Computed values

La2Y3Sn4 (P21/c); DFT-r2SCAN; density of states at the Fermi level with spin-orbit coupling 0.52 per eV per atom
Ti2VGa (P4/mmm); DFT-r2SCAN; absorptive part of the interband relative permittivity at 0.5 eV 45; absorptive part of the interband relative permittivity at 0.75 eV 38; absorptive part of the interband relative permittivity at 1 eV 28; absorptive part of the interband relative permittivity at 1.25 eV 24; absorptive part of the interband relative permittivity at 1.5 eV 22; absorptive part of the interband relative permittivity at 2 eV 23
NaBa4Al2B8O18Br3 (P42nm); DFT-r2SCAN; calculated minimum direct band gap 4.34 eV
Ba3Ag9Ga2 (Immm); DFT-r2SCAN; worst-axis ρ_0λ 25.8 ×10⁻¹⁶ Ω m²
Na2Ba2BiSb (P-6m2); r2SCAN+rVV10; principal EFG component V_zz at the Ba site 0.75 ×10²¹ V/m²; η_Q(Ba) 0.00; magnitude of the Ba quadrupole coupling constant 4.27 MHz; frequency of the uppermost Ba NQR line 2.13 MHz; principal EFG component V_zz at the Bi site 4.46 ×10²¹ V/m²; η_Q(Bi) 0.00
SrPd(SO4)2 (R-3); DFT-r2SCAN; effective hole mass parallel to the ab plane 3.8 m_e; m_h* (∥ c) 32 m_e
PdC10N2H10Cl4 (C2/m); DFT-HSE06; calculated E_gap 2.49 eV
C9H5CrFO3 (P21/c); r2SCAN+rVV10; cell volume per atom 10.9 Å³/atom
K2MnCl6 (Fm-3m); DFT-HSE06; size of the largest magnetic moment inside any manganese atomic sphere 3.18 μ_B
Bi2HfS5 (Cmcm); r2SCAN+rVV10; heat of formation -0.83 eV per atom
KCrO3F (P1); DFT-r2SCAN; effective mass of electrons at an angle of 17° to the crystallographic a axis 6.0 m_e; electron effective mass m* along a direction tilted 21° from the reciprocal axis b* 7.9 m_e; electron effective mass at 19° from the c axis 11 m_e
Ba2SrGa2Si2 (Immm); DFT-r2SCAN; principal EFG component V_zz at the Si site 1.57 ×10²¹ V/m²; η_Q(Si) 0.98
CsIr2Sb2 (I4/mmm), 193Ir Mössbauer spectrum; r2SCAN+rVV10; Ir isomer shift relative to Ir metal -0.89 mm/s
Mn3ZnC2 (P63/mmc); DFT-r2SCAN; principal EFG component V_zz at the Zn site -6.72 ×10²¹ V/m²; η_Q(Zn) 0.00; magnitude of the Zn quadrupole coupling constant 19.8 MHz; frequency of the uppermost Zn NQR line 5.95 MHz; principal EFG component V_zz at the C site 0.59 ×10²¹ V/m²; η_Q(C) 0.00
Mg2Zn2Ga7 (C2/m); DFT-r2SCAN; CIELAB lightness L* 93; CIELAB a* 0.00; color parameter b* 0.00; chroma in the CIE L*a*b* colour space 0.00
Mg2Pd3Ga2 (C2/m); DFT-r2SCAN; real dielectric function ε_1(633 nm) -9.3; imaginary dielectric function ε_2(633 nm) 14